Computed values

Q: What does PBE+D3(BJ) give for SnPtS4 [C2/m] ((001) plane strained biaxially by -1.5%)?
A: The strain energy is 3.579 meV/atom and the avg. in-plane stress (+ = tension) is -1.856 GPa.

Task: estimate the DFT-PBE result for magnesium peroxide [R-3m] (under +3.6% shear between [1-100] and [0001]).
Answer: strain energy 2.354 meV/atom and shearing stress (τ) 2.029 GPa

Q: What does SevenNet-0 (machine-learned potential) give for HfZr2TiO8 [C222] (+2.4% biaxial strain in the (001) plane)?
A: The strain energy is 8.718 meV/atom and the avg. in-plane stress (+ = tension) is 4.200 GPa.

Task: estimate the DFT-r2SCAN result for Hf6O [P-31c] (+2% biaxial strain in the (0001) plane) (remark: doubtful).
Answer: strain energy 13.17 meV/atom

Task: estimate the MACE-MPA-0 (machine-learned potential) result for Ti3Hf2C2N3 [Imm2] (+2% (001) biaxial strain, out-of-plane dimension fixed).
Answer: strain energy 17.08 meV/atom and avg. in-plane stress (+ = tension) 12.13 GPa

Q: What does PET-OMat-S (machine-learned potential) give for Ag2CuSn [Pmm2] (+0.5% uniaxial strain along [001])?
A: The strain energy is 0.090 meV/atom and the applied uniaxial stress (σ > 0 for tension) is 0.154 GPa.

Q: What does PET-MAD-S 1.6 (machine-learned potential) give for orthorhombic perovskite barium titanate (under uniaxial strain of -2.4% in the [100] direction)?
A: The strain energy is 4.821 meV/atom and the applied uniaxial stress (σ > 0 for tension) is -4.840 GPa.

Task: estimate the PET-MAD-S 1.6 (machine-learned potential) result for Y2Sc4InN7 [R3m] (+3% (11-20) biaxial strain, out-of-plane dimension fixed).
Answer: strain energy 28.98 meV/atom and avg. in-plane stress (+ = tension) 11.66 GPa

Q: What does SevenNet-l3i5 (machine-learned potential) give for Zn3PbSn2P6 [P-4m2] (-3.6% (100) biaxial strain, out-of-plane dimension fixed)?
A: The strain energy is 28.05 meV/atom and the avg. in-plane stress (+ = tension) is -5.520 GPa.

Task: estimate the MACE-MPA-0 (machine-learned potential) result for Pt3PdSi4 [Pm] ((010) plane strained biaxially by -2%).
Answer: strain energy 8.631 meV/atom and avg. in-plane stress (+ = tension) -4.593 GPa

Q: What does DFT-r2SCAN give for Cd3Se2Te [P3m1] ((0001) plane strained biaxially by +3%)?
A: The strain energy is 13.31 meV/atom and the avg. in-plane stress (+ = tension) is 2.246 GPa.

Task: estimate the DFT-PBE result for ordered CdS0.75Se0.25 [Amm2] (uniaxially strained by +3% along [010], zero transverse strain).
Answer: strain energy 5.001 meV/atom and applied uniaxial stress (σ > 0 for tension) 2.249 GPa

Q: What does DFT (LDA) give for CuPt-ordered In0.5Ga0.5Sb [R3m] ((0001) plane strained biaxially by -2%)?
A: The strain energy is 8.369 meV/atom and the avg. in-plane stress (+ = tension) is -2.255 GPa.

Q: What does DFT-PBE give for K6TaNbSe16 [C2] ((001) plane strained biaxially by -1%)?
A: The strain energy is 0.481 meV/atom and the avg. in-plane stress (+ = tension) is -0.224 GPa.

Task: estimate the PET-OMAD-S (machine-learned potential) result for Au2PbPSb [Amm2] (under uniaxial strain of +3.6% in the [010] direction).
Answer: strain energy 5.616 meV/atom and applied uniaxial stress (σ > 0 for tension) 1.888 GPa

Q: What does MACE-MPA-0 (machine-learned potential) give for BaSrRu2O6 [P4/mmm] ((100) plane strained biaxially by -0.5%)?
A: The strain energy is 0.424 meV/atom and the avg. in-plane stress (+ = tension) is -1.057 GPa.

Q: What does PET-OMAD-S (machine-learned potential) give for CdHg3STe3 [Pmm2] (under uniaxial strain of +0.75% in the [100] direction)?
A: The strain energy is 0.197 meV/atom and the applied uniaxial stress (σ > 0 for tension) is 0.264 GPa.

Task: estimate the DFT-PBE result for Cs2RbF3 [I4/mmm] ((110) plane strained biaxially by -1.2%).
Answer: strain energy 1.124 meV/atom and avg. in-plane stress (+ = tension) -0.576 GPa

Q: What does DFT-PBEsol give for CuAu-I-type GaAs0.5Sb0.5 ((001) plane strained biaxially by +1%)?
A: The strain energy is 1.378 meV/atom and the avg. in-plane stress (+ = tension) is 0.874 GPa.

Q: What does SevenNet-l3i5 (machine-learned potential) give for Ba2SrTi3O9 [Cmmm] (+0.8% uniaxial strain along [100])?
A: The strain energy is 0.639 meV/atom and the applied uniaxial stress (σ > 0 for tension) is 1.989 GPa.

Task: estimate the Stillinger-Weber (force field) result for ordered HgSe0.4Te0.6 [R3m] (+3% (001) biaxial strain, out-of-plane dimension fixed).
Answer: strain energy 17.58 meV/atom and avg. in-plane stress (+ = tension) 2.838 GPa

Q: What does PET-OMat-S (machine-learned potential) give for Co3NiGeSi3 [R3] (under +2.25% shear between [11-20] and [1-100])?
A: The strain energy is 1.732 meV/atom and the shearing stress (τ) is 2.169 GPa.

Q: What does DFT-r2SCAN give for zinc selenide ((001) plane strained biaxially by -3%)?
A: The strain energy is 12.03 meV/atom and the avg. in-plane stress (+ = tension) is -2.748 GPa.

Q: What does DFT-r2SCAN give for vacancy-ordered double perovskite rubidium hexachlorostannate [Fm-3m] (uniaxially strained by +3% along [110], zero transverse strain)?
A: The strain energy is 1.840 meV/atom and the applied uniaxial stress (σ > 0 for tension) is 0.628 GPa.

Task: estimate the DFT-PBEsol result for RbAuO2 [Cmcm] ((001) plane strained biaxially by +1.6%).
Answer: strain energy 1.729 meV/atom and avg. in-plane stress (+ = tension) 0.859 GPa

Q: What does PET-MAD-S 1.6 (machine-learned potential) give for strontium hafnate [Imma] (+3% (001) biaxial strain, out-of-plane dimension fixed)?
A: The strain energy is 26.93 meV/atom and the avg. in-plane stress (+ = tension) is 9.964 GPa.

Q: What does MACE-MPA-0 (machine-learned potential) give for wurtzite beryllium oxide ((0001) plane strained biaxially by +0.5%)?
A: The strain energy is 0.516 meV/atom and the avg. in-plane stress (+ = tension) is 2.303 GPa.

Q: What does PET-MAD-S 1.6 (machine-learned potential) give for WP2 [Cmc21] (+2% uniaxial strain along [010])?
A: The strain energy is 6.056 meV/atom and the applied uniaxial stress (σ > 0 for tension) is 6.596 GPa.

Task: estimate the Tersoff (force field) result for zinc-blende GaAs [F-43m] (+3% biaxial strain in the (001) plane).
Answer: strain energy 15.79 meV/atom and avg. in-plane stress (+ = tension) 3.569 GPa

Task: estimate the r2SCAN+D3(BJ)-ATM+SOC result for bismuth telluride [R-3m] ((0001) plane strained biaxially by -0.8%).
Answer: strain energy 0.872 meV/atom and avg. in-plane stress (+ = tension) -0.505 GPa

Q: What does PET-OMAD-S (machine-learned potential) give for ordered Ge0.5Si4.5C [Cm] ((010) plane strained biaxially by -3%)?
A: The strain energy is 20.81 meV/atom and the avg. in-plane stress (+ = tension) is -6.881 GPa.

Q: What does DFT-r2SCAN give for lead tin fluoride [C222_1] (+2% (010) biaxial strain, out-of-plane dimension fixed)?
A: The strain energy is 2.312 meV/atom and the avg. in-plane stress (+ = tension) is 1.539 GPa.